Computed values

Q: What does PET-OMat-S (machine-learned potential) give for a neutral N vacancy (site 3 of 8) in In3GaN4 in Pm (32-atom cell, from the pure elements)?
A: The E_form is 1.82 eV.

Task: estimate the PBE result for a (11-20) film of AlN (about 11 Å thick, with Sc for the outermost Al).
Answer: ionization energy 3.76 eV

As measured, Rb3Sb (P63/mmc) has an ionisation energy of 2.2 eV (film, effective photoemission threshold of photocathode).
Q: What does PW91 give for the (0001) surface of hexagonal Rb3Sb in P63/mmc (22.3 Å film)?
A: The ionization energy is 1.19 eV.

Q: What does PBEsol give for InGaSb2 in Cm (remark: doubtful: it includes the strain energy of another functional's geometry)?
A: The ΔH_f is 0.00 eV per atom.

Task: estimate the r2SCAN+D4 result for In4TeSeS2 in Pm.
Answer: CBM effective mass 0.14 m_0

Task: estimate the HSE06 result for a neutral vacant nickel site (site 2 of 2) in Cs2Ni3Se4 in Fmmm (36-atom supercell) (remark: doubtful).
Answer: M_tot per cell 2 μ_B

Task: estimate the revPBE+D3(BJ) result for Cs6OBrCl3 in R-3c (remark: doubtful: it includes the strain energy of another functional's geometry).
Answer: excess enthalpy over a mechanical mixture of R-3c Cs6OCl4 and R-3c Cs6OBr4 4.669 meV per atom

Q: What does PBEsol give for InTiF4 in P-43m?
A: The maximum local spin moment is 0.638 μ_B.

Q: What does r2SCAN give for the (110) rock salt nickel hydride surface (9.1 Å thin film)?
A: The surface energy γ is 1.78 J/m^2.

Task: estimate the MACE-MPA-0 (machine-learned potential) result for TiBiRu2O6 in R3.
Answer: ΔH_f -1.54 eV per atom

Q: What does RPBE give for the (110) surface of TaNbC2 in P4/mmm (6.7 Å film) (remark: doubtful: it includes the strain energy of another functional's geometry)?
A: The surface energy γ is 1.33 J/m^2.

Q: What does LDA give for a (10-10) slab of PdTe2 (palladium ditelluride) in P-3m1 (14.0 Å thin film)?
A: The E_vac − E_F is 5.08 eV.

Q: What does rev-vdW-DF2 give for a neutral Pt vacancy in PtNiTe2 in R3m (under +1.5% of biaxial strain in the (0001) plane, 28-atom cell, from the pure elements)?
A: The E_form is 1.29 eV.

Task: estimate the RPBE result for the (11-20) surface of In2AlP2As in P3m1 (6.2 Å film).
Answer: ionization energy 5.11 eV

Q: What does MACE-MPA-0 (machine-learned potential) give for ordered Hf0.5Ti0.5O2 in P2_1?
A: The cell volume per atom is 10.8 A^3/atom.

Q: What does PBEsol give for a (111)-oriented film of NiSi2 (nickel disilicide) (thickness of about 9 Å, with substitution of the outermost Si by V)?
A: The DOS within ~0.2 eV of E_F is 0.734 states/eV per atom, the spin polarization P close to the Fermi level is 71.85 % and the maximum local spin moment is 1.070 μ_B.

Q: What does PET-OMat-S+D3(BJ) (machine-learned potential) give for a neutral gallium-on-copper antisite (site 2 of 2) in ordered CuIn0.5Ga0.5O2 in Pmma (32-atom supercell, referenced to the pure elements)?
A: The E_form is -0.02 eV.

Q: What does PET-OMat-S (machine-learned potential) give for a neutral vacant molybdenum site in ordered W0.75Mo0.25 in P2/m (32-atom host supercell, Mo-rich regime)?
A: The E_form is 3.18 eV.

Q: What does SevenNet-0 (machine-learned potential) give for a neutral selenium-on-lead antisite in B1 lead selenide (32-atom host supercell, Pb-rich regime)?
A: The E_form is 3.30 eV.

Q: What does rVV10 give for phosphorus substituting for tellurium (site 4 of 4) in ordered Sn0.2Ge0.8Se0.2Te0.8 in Cm (sublattice concentration 1/12)?
A: The substitution energy is 0.76 eV.

Q: What does PBE give for the (110) B2 SiCo surface (9.8 Å thin film)?
A: The surface energy γ is 0.87 J/m^2.

Task: estimate the PBEsol result for the (010) AuCu3Sn4 surface in C2/m (4.2 Å thin film).
Answer: nearest-neighbor distance averaged over all atoms 2.550 Å, z_max − z_min of the slab's atomic positions 2.821 Å and shortest interatomic distance 2.535 Å

Q: What does LDA give for a freestanding sheet of GeTiO3 in R-3 (1 layer thick)?
A: The ionization energy is 5.80 eV.

Measurements on GaAs (zinc-blende, F-43m) find a surface energy of 0.86 J/m² ((110) face).
Task: estimate the PET-OMAD-S+D3(BJ) (machine-learned potential) result for the (10-10) wurtzite gallium arsenide surface in P6_3mc (6.9 Å thin film).
Answer: surface energy γ 0.84 J/m^2